Calculated properties

| Crystal | System | Theory | Effective coordination number of Sc | Mean bond length of Sc [Å] | Effective coordination number of Hf | Mean bond length of Hf [Å] | Effective coordination number of P | Mean bond length of P [Å] |
|---|---|---|---|---|---|---|---|---|
| antipolar Pbca-HfO2 with 9.38% of the host cations replaced by scandium and 9.38% by phosphorus | fully relaxed, single Hf26Sc3P3O64 SQS | r2SCAN+rVV10 | 6.4 | 2.165 | 6.4 | 2.116 | 4.0 | 1.557 |